Relaxed structures from a DFT study of C on As's site next to C on As's site in BAs (F-43m)

They can include metastable forms, forms that only their symmetry keeps from distorting, and reference structures, such as a clean host or a free molecule. Many lattices were held, and may come from another functional. Learned potentials proposed many of the starting structures, and made any amorphous part.

A supercell with the defect (30 As, 32 B and 2 C atoms), relaxed in r2SCAN:
64
Lattice="0 9.569 0 -9.569 0 0 0 0 9.569" pbc="T T T"
B -4.789 4.771 0.01
B -7.161 7.192 0.003
B -0.013 9.565 0.01
B -4.63 0.155 0.144
B -2.822 1.963 0.062
B -0.145 4.639 0.253
C -3.612 1.172 1.206
As -8.418 1.268 1.184
As -5.933 3.532 1.194
As -3.516 5.935 1.184
As -8.356 5.997 1.243
As -5.942 8.411 1.203
As -1.252 8.421 1.194
C -0.919 3.865 1.453
B -2.584 0.188 2.187
B -4.597 2.2 2.187
B -0.168 2.64 2.21
B -2.144 4.617 2.21
B -7.197 0.03 2.387
B -7.142 4.767 2.405
B -4.754 7.157 2.387
B -0.017 7.211 2.405
As -5.936 1.195 3.541
As -1.254 1.277 3.479
As -3.507 3.53 3.479
As -3.589 8.418 3.541
As -8.372 3.622 3.585
As -5.952 5.982 3.592
As -1.162 5.982 3.586
As -8.371 8.401 3.592
B -0.03 0.039 4.73
B -7.175 2.382 4.747
B -4.745 4.755 4.73
B -2.402 7.178 4.747
B -2.393 2.392 4.771
B -9.567 4.787 4.797
B -7.177 7.176 4.783
B -4.797 9.557 4.772
As -8.388 1.204 5.992
As -3.592 1.192 5.969
As -5.982 3.594 5.967
As -1.205 3.58 5.992
As -8.365 5.988 6.002
As -3.58 5.965 5.992
As -5.98 8.373 5.988
As -1.19 8.371 5.967
B -4.812 2.369 7.16
B -0.045 2.4 7.221
B -2.384 4.739 7.221
B -7.201 4.778 7.205
B -4.793 7.18 7.193
B -0.006 7.152 7.205
B -2.415 9.541 7.16
B -7.174 9.561 7.193
As -5.954 1.194 8.41
As -1.257 1.171 8.44
As -3.613 3.527 8.44
As -5.978 5.978 8.39
As -8.375 8.375 8.39
As -3.591 8.399 8.41
As -8.423 3.586 8.453
As -1.199 5.93 8.453
B -7.176 2.393 9.556
B -2.392 7.177 9.556

A supercell with the defect (30 As, 32 B and 2 C atoms), relaxed in HSE06:
64
Lattice="0 9.569 0 -9.569 0 0 0 0 9.569" pbc="T T T"
B -2.842 1.943 0.05
B -4.787 4.771 0.011
B -7.16 7.194 0.001
B -0.013 9.566 0.011
B -4.629 0.155 0.143
B -0.137 4.647 0.253
C -3.617 1.168 1.208
As -8.419 1.27 1.184
As -5.933 3.531 1.194
As -3.515 5.934 1.184
As -8.354 5.999 1.246
As -5.943 8.411 1.202
As -1.253 8.42 1.194
C -0.901 3.883 1.468
B -2.586 0.187 2.186
B -4.598 2.199 2.186
B -0.162 2.642 2.216
B -2.142 4.622 2.216
B -7.196 0.031 2.386
B -7.139 4.769 2.405
B -4.753 7.157 2.386
B -0.015 7.214 2.405
As -5.937 1.195 3.54
As -1.256 1.278 3.478
As -3.506 3.528 3.478
As -3.59 8.417 3.54
As -8.371 3.626 3.586
As -5.952 5.982 3.592
As -1.159 5.982 3.586
As -8.371 8.401 3.592
B -0.03 0.041 4.729
B -7.176 2.381 4.747
B -4.743 4.754 4.729
B -2.403 7.178 4.747
B -2.392 2.392 4.772
B -9.565 4.788 4.799
B -7.176 7.177 4.783
B -4.796 9.557 4.772
As -8.39 1.204 5.992
As -3.594 1.19 5.967
As -5.985 3.593 5.964
As -1.205 3.579 5.993
As -8.366 5.988 6.002
As -3.58 5.963 5.992
As -5.981 8.372 5.987
As -1.191 8.369 5.964
B -4.814 2.368 7.157
B -0.046 2.4 7.223
B -2.384 4.738 7.223
B -7.2 4.778 7.205
B -4.792 7.18 7.193
B -0.006 7.153 7.205
B -2.416 9.539 7.157
B -7.173 9.561 7.193
As -5.955 1.192 8.409
As -1.26 1.164 8.436
As -3.62 3.524 8.436
As -5.978 5.977 8.39
As -8.376 8.375 8.39
As -3.592 8.398 8.409
As -8.423 3.586 8.454
As -1.199 5.93 8.454
B -7.174 2.394 9.556
B -2.391 7.179 9.556

A supercell with the defect (30 As, 32 B and 2 C atoms), relaxed in PBEsol:
64
Lattice="0 9.569 0 -9.569 0 0 0 0 9.569" pbc="T T T"
B -4.789 4.771 0.01
B -7.16 7.193 0.004
B -0.013 9.564 0.01
B -2.815 1.969 0.074
B -4.616 0.168 0.154
B -0.151 4.634 0.253
C -3.613 1.171 1.214
As -8.42 1.268 1.186
As -5.931 3.528 1.196
As -3.516 5.933 1.186
As -8.358 5.995 1.24
As -5.938 8.415 1.201
As -1.256 8.423 1.196
C -0.926 3.858 1.447
B -2.59 0.192 2.184
B -4.593 2.195 2.184
B -0.172 2.638 2.205
B -2.146 4.612 2.205
B -7.197 0.031 2.384
B -7.143 4.764 2.403
B -4.753 7.156 2.384
B -0.02 7.211 2.403
As -5.934 1.198 3.54
As -1.253 1.276 3.475
As -3.509 3.531 3.475
As -3.586 8.42 3.54
As -8.375 3.617 3.582
As -5.953 5.982 3.591
As -1.167 5.978 3.582
As -8.371 8.401 3.591
B -0.031 0.041 4.728
B -7.175 2.382 4.746
B -4.744 4.753 4.728
B -2.402 7.178 4.746
B -2.393 2.392 4.769
B 0 4.785 4.794
B -7.178 7.176 4.782
B -4.796 9.557 4.772
As -8.387 1.204 5.993
As -3.591 1.193 5.97
As -5.982 3.596 5.967
As -1.205 3.579 5.992
As -8.366 5.988 6
As -3.58 5.966 5.993
As -5.979 8.374 5.988
As -1.188 8.371 5.967
B -4.811 2.371 7.16
B -0.046 2.398 7.222
B -2.386 4.739 7.222
B -7.202 4.777 7.205
B -4.791 7.182 7.195
B -0.008 7.151 7.205
B -2.413 9.542 7.16
B -7.172 9.562 7.195
As -5.949 1.194 8.414
As -1.258 1.175 8.443
As -3.61 3.526 8.443
As -5.978 5.979 8.391
As -8.375 8.375 8.391
As -3.591 8.404 8.414
As -8.425 3.588 8.454
As -1.196 5.928 8.454
B -7.176 2.392 9.556
B -2.392 7.177 9.556

A supercell with the defect (30 As, 32 B and 2 C atoms), relaxed in RPBE:
64
Lattice="0 9.569 0 -9.569 0 0 0 0 9.569" pbc="T T T"
B -4.789 4.772 0.011
B -7.16 7.193 0.004
B -0.012 9.564 0.011
B -2.811 1.974 0.075
B -4.618 0.167 0.153
B -0.152 4.632 0.249
C -3.611 1.173 1.213
As -8.42 1.268 1.188
As -5.931 3.529 1.197
As -3.516 5.933 1.188
As -8.36 5.993 1.237
As -5.939 8.415 1.201
As -1.255 8.423 1.197
C -0.931 3.854 1.442
B -2.588 0.191 2.186
B -4.593 2.197 2.186
B -0.174 2.635 2.205
B -2.15 4.611 2.205
B -7.197 0.031 2.385
B -7.144 4.764 2.402
B -4.753 7.156 2.385
B -0.02 7.21 2.402
As -5.934 1.199 3.54
As -1.253 1.275 3.475
As -3.51 3.532 3.475
As -3.585 8.42 3.54
As -8.376 3.616 3.581
As -5.953 5.982 3.59
As -1.169 5.977 3.581
As -8.371 8.4 3.59
B -0.032 0.041 4.728
B -7.175 2.382 4.746
B -4.744 4.753 4.728
B -2.403 7.178 4.746
B -2.393 2.392 4.77
B 0 4.784 4.794
B -7.178 7.175 4.782
B -4.796 9.558 4.773
As -8.387 1.204 5.992
As -3.591 1.194 5.97
As -5.982 3.596 5.967
As -1.205 3.579 5.992
As -8.366 5.987 6
As -3.58 5.966 5.992
As -5.979 8.374 5.988
As -1.188 8.371 5.967
B -4.809 2.372 7.162
B -0.045 2.398 7.222
B -2.386 4.74 7.222
B -7.202 4.776 7.205
B -4.791 7.182 7.195
B -0.008 7.151 7.205
B -2.412 9.544 7.162
B -7.172 9.562 7.195
As -5.949 1.194 8.414
As -1.256 1.177 8.444
As -3.607 3.529 8.444
As -5.978 5.978 8.39
As -8.375 8.375 8.39
As -3.591 8.404 8.414
As -8.425 3.588 8.453
As -1.196 5.928 8.453
B -7.176 2.392 9.557
B -2.392 7.177 9.557
